crystal, case, functional, remark, result
Sn_Si near the SiO2/Si3N4 interface, "1.2 Å into the amorphous SiO2 from interface 2, at a site bonded to 1 N + 3 O", HSE06 hybrid DFT, one site in one model, "net spin magnetic moment in charge state -2 0.00 Bohr magnetons; shortest interatomic distance from the Sn atom to a bonded neighbour, O, charge state -2 2.069 Å; Q(Sn) from IAO analysis, charge state -2 0.86 e"
interstitial hydrogen near the interface between Al2O3 and Ge(001), "7.0 Å into the Ge from interface 2, the lower (001) face of Ge against Al2O3, bonded to 2 Ge at charge +1, bonded to 1 Ge at charge -1", HSE06 hybrid DFT, one site in one model, "net spin magnetic moment in charge state -1 0.00 Bohr magnetons; shortest interatomic distance from the H atom to a bonded neighbour, Ge, charge state -1 1.649 Å; Q(H) from IAO analysis, charge state -1 -0.17 e"
"Se atom substituted for the As of an As dangling bond backed by one As, one Ga and one In, near the interface of Al2O3 on As-terminated In0.5Ga0.5As(001)", "1.3 Å into the In0.5Ga0.5As from interface 2, the lower As-terminated (001) face of In0.5Ga0.5As against Al2O3", HSE06 hybrid DFT, one site in one model, "net spin magnetic moment in charge state 0 0.00 Bohr magnetons; shortest interatomic distance from the Se atom to a bonded neighbour, As, charge state 0 2.464 Å; Q(Se) from IAO analysis, charge state 0 -0.08 e"
"N replacing O, plus added F, near the interface of an amorphous HfO2 layer on amorphous In2O3", 2.3 Å into the amorphous In2O3 from interface 1, HSE06 hybrid DFT, one site in one model, net spin magnetic moment in charge state +6 0.00 Bohr magnetons
H interstitial near where HfO2 meets the (110) face of GaAs, "6.2 Å into the GaAs from interface 2, the lower (110) face of GaAs against HfO2, bonded to 1 As + 1 Ga at charge +1, bonded to 1 Ga at charge -1", HSE06 hybrid DFT, one site in one model, "net spin magnetic moment in charge state -1 0.00 Bohr magnetons; shortest interatomic distance from the H atom to a bonded neighbour, Ga, charge state -1 1.654 Å; Q(H) from IAO analysis, charge state -1 -0.19 e"
"one F atom on free-standing monolayer h-BN, 21.8° tilt grain boundary (pentagons and heptagons, B–B bonds)", "the relaxed defect's two sides differ, and one is called the upper, at the transition state for passing through", r2SCAN+rVV10, bonds of the sheet break open, net spin magnetic moment μs 1 Bohr magnetons
O interstitial near the amorphous Al2O3/amorphous SiO2 interface, "2.6 Å into the amorphous Al2O3 from interface 1, bonded to 1 Al + 1 Si at charge +1, bonded to 1 Al + 1 Si at charge -2", HSE06 hybrid DFT, one site in one model; the defect moves or rebonds away from this site, "net spin magnetic moment in charge state +1 1 Bohr magnetons; shortest interatomic distance from the O atom to a bonded neighbour, Si, charge state +1 1.598 Å; Q(O) from IAO analysis, charge state +1 -0.91 e; maximum on-site spin moment from Hirshfeld partitioning, on O, charge state +1 0.55 Bohr magnetons"
an S vacancy near the interface of amorphous SiO2 on monolayer MoS2, "1.5 Å into the monolayer MoS2 from interface 1, at a site bonded to 3 Mo", HSE06+D3(BJ), one site in one model, "net spin magnetic moment in charge state -2 2 Bohr magnetons; shortest Mo-Mo distance across the vacancy in charge state -2 3.17 Å; maximum on-site spin moment from Hirshfeld partitioning, on Mo, charge state -2 0.68 Bohr magnetons"
O on N's site with added H near the interface of pseudomorphic Al0.25Ga0.75N on GaN(0001), "4.2 Å into the GaN from interface 1, the Ga face, (0001), of GaN against Al0.25Ga0.75N", HSE06 hybrid DFT, one site in one model; the passivant doesn't stay bonded at the defect, net spin magnetic moment in charge state 0 0.00 Bohr magnetons
interstitial Pt inside the layer in free-standing monolayer 2H-MoTe2, -, HSE06 hybrid DFT, "may be a broken-symmetry spin state; such sites, shapes and spins missed their lab check", total spin magnetisation (q = 0) 0.0 Bohr magnetons; total spin magnetisation (q = -1) 1 Bohr magnetons
Ga-vacancy defect near the interface of a pseudomorphically strained Al0.5Ga0.5N epilayer on GaN(0001), "6.2 Å into the GaN from interface 1, the Ga face, (0001), of GaN against Al0.5Ga0.5N, at a site bonded to 4 N", HSE06 hybrid DFT, one site in one model, "net spin magnetic moment in charge state -2 1 Bohr magnetons; shortest N-N distance across the vacancy in charge state -2 3.46 Å; maximum on-site spin moment from Hirshfeld partitioning, on N, charge state -2 0.74 Bohr magnetons"
oxygen vacancy (V_O) in the vicinity of the Al2SiO5/GaN(0001) interface, "1.1 Å into the amorphous Al2SiO5 from interface 2, the N face, (000-1), of GaN against Al2SiO5, at a site bonded to 2 Al + 1 Si", HSE06 hybrid DFT, one site in one model, net spin magnetic moment in charge state +2 0.00 Bohr magnetons; shortest Al-Al distance across the vacancy in charge state +2 3.24 Å
one additional Rh atom in an amorphous SiOₓ network with x = 1.5, "charge +1, mean over cells", r2SCAN meta-GGA, the glass is a bond-switching model, total magnetisation at the starting point of the migration path 0.0 Bohr magnetons; minimum Rh–neighbour separation at the beginning of the migration path 2.17 Å; host strain energy at the start of the migration path 5.10 eV
V_O near the orthorhombic HfO2(100)/amorphous SiO2 interface, "0.3 Å into the orthorhombic HfO2 from interface 1, at a site bonded to 2 Hf + 1 Si", HSE06 hybrid DFT, one site in one model, "net spin magnetic moment in charge state 0 0.00 Bohr magnetons; shortest distance between neighboring atoms across the vacancy, Si-Hf, charge state 0 2.87 Å"
C_O-H complex near the amorphous Al2O3/bixbyite In2O3(001) interface, 0.4 Å into the amorphous Al2O3 from interface 1, HSE06 hybrid DFT, one site in one model; the passivant doesn't stay bonded at the defect, net spin magnetic moment in charge state +5 0.00 Bohr magnetons
vacant Si site near the SiO2/Si(001) interface (structural model 3), "4.9 Å into the Si from interface 1, at a site bonded to 4 Si", HSE06 hybrid DFT, one site in one model, net spin magnetic moment in charge state -2 0.00 Bohr magnetons; shortest Si-Si distance across the vacancy in charge state -2 2.46 Å
substitutional Zn on an Si site near the amorphous SiO2/amorphous InGaZnO4 interface, "1.1 Å into the amorphous SiO2 from interface 1, at a site bonded to 4 O", HSE06 hybrid DFT, one site in one model, "net spin magnetic moment in charge state -1 1 Bohr magnetons; shortest interatomic distance from the Zn atom to a bonded neighbour, O, charge state -1 1.973 Å; Q(Zn) from IAO analysis, charge state -1 1.54 e; maximum on-site spin moment from Hirshfeld partitioning, on O, charge state -1 0.88 Bohr magnetons"
"interfacial N dangling bond backed by three Ga, with F added, in SiO2 on the polar faces of GaN", "1.1 Å into the GaN from interface 2, the N face, (000-1), of GaN against SiO2", HSE06 hybrid DFT, one site in one model; the passivant doesn't stay bonded at the defect; the defect moves or rebonds away from this site, "net spin magnetic moment in charge state -2 0.00 Bohr magnetons; shortest interatomic distance from the F atom to a bonded neighbour, Si, charge state -2 1.833 Å; Q(F) from IAO analysis, charge state -2 -0.50 e"
O interstitial near the amorphous Al2O3/amorphous In3GaZn2O8 interface, "2.8 Å into the amorphous In3GaZn2O8 from interface 1, bonded to 1 In + 1 O + 1 Zn at charge +2, bonded to 1 Al + 2 In + 1 Zn at charge -2", HSE06 hybrid DFT, one site in one model; its depth differs with its charge, "net spin magnetic moment in charge state -1 1 Bohr magnetons; shortest interatomic distance from the O atom to a bonded neighbour, Al, charge state -1 1.972 Å; Q(O) from IAO analysis, charge state -1 -0.54 e; maximum on-site spin moment from Hirshfeld partitioning, on O, charge state -1 0.83 Bohr magnetons"
H interstitial near where Al2O3 meets the (0001) face of Al0.25Ga0.75N, "4.6 Å into the amorphous Al2O3 from interface 2, the N face, (000-1), of Al0.25Ga0.75N against Al2O3, bonded to 1 O at charge +1, bonded to 2 Al at charge -1", HSE06 hybrid DFT, one site in one model, "net spin magnetic moment in charge state -1 0.00 Bohr magnetons; shortest interatomic distance from the H atom to a bonded neighbour, Al, charge state -1 1.753 Å; Q(H) from IAO analysis, charge state -1 -0.29 e"
interstitial F near the interface of Si4O5N2 on Si(001), "0.6 Å into the amorphous Si4O5N2 from interface 2, bonded to 1 Si at charge +1, bonded to 1 Si at charge -1", HSE06 hybrid DFT, one site in one model; its rebonding leaves an atom further out short of a bond, "net spin magnetic moment in charge state 0 1 Bohr magnetons; shortest interatomic distance from the F atom to a bonded neighbour, Si, charge state 0 1.596 Å; Q(F) from IAO analysis, charge state 0 -0.54 e; maximum on-site spin moment from Hirshfeld partitioning, on Si, charge state 0 0.45 Bohr magnetons"
Si-site vacancy close to the SiO2/Si0.5Ge0.5(001) interface with relaxed Si0.5Ge0.5, "1.8 Å into the Si0.5Ge0.5 from interface 2, at a site bonded to 1 Ge + 1 O + 2 Si", HSE06 hybrid DFT, one site in one model, "net spin magnetic moment in charge state 0 0.00 Bohr magnetons; shortest distance between neighboring atoms across the vacancy, O-Si, charge state 0 1.69 Å"
interstitial hydrogen near the interface between Si3N4 and Si(111), "3.1 Å into the amorphous Si3N4 from interface 2, bonded to 2 Si at charge +1, bonded to 1 Si at charge -1", HSE06 hybrid DFT, "one site in one model; the H stays a proton, with its electrons on the stack's own atoms", "net spin magnetic moment in charge state 0 1 Bohr magnetons; shortest interatomic distance from the H atom to a bonded neighbour, N, charge state 0 1.000 Å; Q(H) from IAO analysis, charge state 0 0.33 e; maximum on-site spin moment from Hirshfeld partitioning, on Si, charge state 0 0.26 Bohr magnetons"
one HF molecule on free-standing graphene with a trivacancy, dissociated and chemisorbed, RPBE-D3(0) on r2SCAN+rVV10 geometries, "bonds of the sheet break open; one such state, which may not be the lowest", net spin magnetic moment μs 0.99 Bohr magnetons
V_O+F near the SiO2/4H-SiC polar-face interfaces, "0.7 Å into the amorphous SiO2 from interface 2, the C face, (000-1), of 4H-SiC against SiO2", HSE06 hybrid DFT, one site in one model; its depth differs with its charge, "net spin magnetic moment in charge state -1 0.00 Bohr magnetons; shortest interatomic distance from the F atom to a bonded neighbour, Si, charge state -1 1.571 Å; Q(F) from IAO analysis, charge state -1 -0.54 e"
Ga-for-As substitution near the interface of pseudomorphic In0.5Ga0.5As on InP(001), "6.7 Å into the In0.5Ga0.5As from interface 1, at a site bonded to 2 Ga + 2 In", HSE06 hybrid DFT, one site in one model, "net spin magnetic moment in charge state -2 0.00 Bohr magnetons; d(Ga–Ga), shortest bond of the Ga atom, q = -2 2.394 Å; Q(Ga) from IAO analysis, charge state -2 -0.46 e"
interstitial H near the interface of Al2O3 on In-terminated InP(001), "0.7 Å into the amorphous Al2O3 from interface 2, the lower cation-terminated (001) face of InP against Al2O3, bonded to 1 O at charge +1, bonded to 1 In at charge -1", HSE06 hybrid DFT, one site in one model; its depth differs with its charge, "net spin magnetic moment in charge state +1 0.00 Bohr magnetons; shortest interatomic distance from the H atom to a bonded neighbour, O, charge state +1 0.970 Å; Q(H) from IAO analysis, charge state +1 0.40 e"
pair of neighbouring Cl_S substitutional defects in the same plane of a free-standing 2H-MoS2 monolayer, -, HSE06 hybrid DFT, "the spin is unsure; such sites, shapes and spins missed their lab check", total spin magnetisation (q = -1) 3 Bohr magnetons
an N vacancy near the interface of h-BN on monolayer WSe2, "1.9 Å into the h-BN from interface 1, at a site bonded to 3 B", HSE06+D3(BJ), one site in one model, net spin magnetic moment in charge state +1 0.00 Bohr magnetons; shortest B-B distance across the vacancy in charge state +1 2.46 Å
near-interfacial H_i defect in a heterostructure of HfO2/SiO2 on Si0.5Ge0.5(001) epitaxially strained to Si, "0.6 Å into the amorphous SiO2 from interface 1, the upper (001) face of Si0.5Ge0.5 against SiO2, bonded to 1 Ge + 1 Si at charge +1, bonded to 1 Si at charge -1", HSE06 hybrid DFT, one site in one model; its depth differs with its charge, "net spin magnetic moment in charge state +1 0.00 Bohr magnetons; shortest interatomic distance from the H atom to a bonded neighbour, Si, charge state +1 1.591 Å; Q(H) from IAO analysis, charge state +1 -0.15 e"
oxygen vacancy near the interface of germanium (111) with GeO2, "3.0 Å into the amorphous GeO2 from interface 1, at a site bonded to 2 Ge", HSE06 hybrid DFT, one site in one model, net spin magnetic moment in charge state 0 0.00 Bohr magnetons; shortest Ge-Ge distance across the vacancy in charge state 0 2.55 Å
substitutional N on an O site near the amorphous Al2O3/amorphous InGa3Zn2O8 interface, "1.2 Å into the amorphous Al2O3 from interface 1, at a site bonded to 2 Al + 1 Ga", HSE06 hybrid DFT, one site in one model, "net spin magnetic moment in charge state 0 1 Bohr magnetons; shortest interatomic distance from the N atom to a bonded neighbour, Al, charge state 0 1.891 Å; Q(N) from IAO analysis, charge state 0 -0.70 e; maximum on-site spin moment from Hirshfeld partitioning, on N, charge state 0 0.78 Bohr magnetons"